First-principles data

crystal  case  method  remark  stable charge state at the VBM of 4H-SiC [e]  equilibrium defect charge with E_F aligned to the bottom of the conduction band of 4H-SiC [e]
substitutional carbon on the silicon site in the vicinity of the polar-face 4H-SiC/SiO2 interface  0.8 Å into the 4H-SiC from interface 1, the Si face, (0001), of 4H-SiC against SiO2, at a site bonded to 3 C + 1 O  HISS  one site in one model; shallow levels aren't counted; includes a wider rearrangement of the stack  2  -2